Simulation summary

r2SCAN+U gives Cr1 Cs2 O10 P3 (space group P2$_{1}$/c, #14) a field gradient Vzz (Cr) of -0.61 ×10²¹ V/m², a field gradient's asymmetry (Cr) of 0.72, a quadrupole coupling size (Cr) of 2.20 MHz and a highest NQR line (Cr) of 1.19 MHz. r2SCAN predicts that Zr3TaN4 (space group R-3m) has a field gradient Vzz (Ta) of -0.60 ×10²¹ V/m², a field gradient's asymmetry (Ta) of 0.00, a quadrupole coupling size (Ta) of 46.2 MHz and a highest NQR line (Ta) of 9.90 MHz. r2SCAN+rVV10 gives Br6 Cl1 Rb1 (space group P1, #1) a field gradient Vzz (Rb) of 1.41 ×10²¹ V/m², a field gradient's asymmetry (Rb) of 0.67, a quadrupole coupling size (Rb) of 4.54 MHz, a highest NQR line (Rb) of 2.43 MHz, a field gradient Vzz (Cl) of -17.6 ×10²¹ V/m² and a field gradient's asymmetry (Cl) of 0.94. r2SCAN gives La4Ge2N (space group Cmce) a field gradient Vzz (Ge) of -4.49 ×10²¹ V/m², a field gradient's asymmetry (Ge) of 0.03, a quadrupole coupling size (Ge) of 21.3 MHz, a highest NQR line (Ge) of 3.55 MHz, a field gradient Vzz (N) of 3.65 ×10²¹ V/m² and a field gradient's asymmetry (N) of 0.01. r2SCAN+U gives LiTlNpI6 (space group P-31c, #163) a field gradient Vzz (Li) of 0.00 ×10²¹ V/m², a field gradient Vzz (Tl) of -2.01 ×10²¹ V/m², a field gradient's asymmetry (Tl) of 0.00, a field gradient Vzz (I) of 17.1 ×10²¹ V/m², a field gradient's asymmetry (I) of 0.79 and a quadrupole coupling size (I) of 285 MHz. r2SCAN+U predicts that silver zinc cobalt fluoride (Ag$_{2}$ZnCoF$_{6}$) (space group P2$_{1}$/c, #14) has a field gradient Vzz (Co) of 9.40 ×10²¹ V/m², a field gradient's asymmetry (Co) of 0.11, a quadrupole coupling size (Co) of 95.4 MHz and a highest NQR line (Co) of 20.4 MHz. r2SCAN+rVV10 predicts that C$_{14}$H$_{10}$CuN$_{6}$O$_{4}$ (space group Cc, #9) has a field gradient Vzz (Cu) of -16.6 ×10²¹ V/m², a field gradient's asymmetry (Cu) of 0.06, a quadrupole coupling size (Cu) of 88.6 MHz and a highest NQR line (Cu) of 44.3 MHz. r2SCAN predicts that B1 P1 Pd6 (space group P$\bar{3}$1c, #163) has a field gradient Vzz (B) of 0.16 ×10²¹ V/m², a field gradient's asymmetry (B) of 0.00, a quadrupole coupling size (B) of 0.157 MHz, a highest NQR line (B) of 0.078 MHz, a field gradient Vzz (P) of 1.27 ×10²¹ V/m² and a field gradient's asymmetry (P) of 0.00. r2SCAN+U gives K2MoO2(PO4) (space group Fmm2) a field gradient Vzz (K) of -3.48 ×10²¹ V/m², a field gradient's asymmetry (K) of 0.56, a quadrupole coupling size (K) of 5.08 MHz, a highest NQR line (K) of 2.67 MHz, a field gradient Vzz (Mo) of -10.5 ×10²¹ V/m² and a field gradient's asymmetry (Mo) of 0.31. r2SCAN+rVV10 predicts that InBi (space group P63/m) has a field gradient Vzz (In) of 7.74 ×10²¹ V/m², a field gradient's asymmetry (In) of 0.21, a quadrupole coupling size (In) of 145 MHz, a highest NQR line (In) of 24.0 MHz, a field gradient Vzz (Bi) of 6.62 ×10²¹ V/m² and a field gradient's asymmetry (Bi) of 0.79. r2SCAN gives Ca2SnRuO6 (space group P2_1/c, #14) a field gradient Vzz (Ru) of 16.7 ×10²¹ V/m², a field gradient's asymmetry (Ru) of 0.05, a quadrupole coupling size (Ru) of 186 MHz and a highest NQR line (Ru) of 55.8 MHz. r2SCAN gives tantalum tungsten ruthenium boride (Ta$_{2}$WRu$_{5}$B$_{2}$) (space group P4/mbm, #127) a field gradient Vzz (B) of 0.14 ×10²¹ V/m², a field gradient's asymmetry (B) of 0.97, a quadrupole coupling size (B) of 0.141 MHz and a highest NQR line (B) of 0.081 MHz.